NiSi (space group Pnma), Sc migration by the vacancy mechanism, on Ni's site, paired with a vacancy of Ni, axes b < a < c by r2SCAN (remark: in the lowest pair an atom of Si has filled the Ni vacancy and left its own site empty) => scandium Bader net charge in the minimum-energy state 1.55 e, m_Sc, lowest-energy state 0 μ_B, relaxation volume in the lowest-energy state 6.2 Å3, closest Sc-Ni contact in the lowest-energy structure 2.50 Å, closest Sc-Si contact in the lowest-energy structure 2.60 Å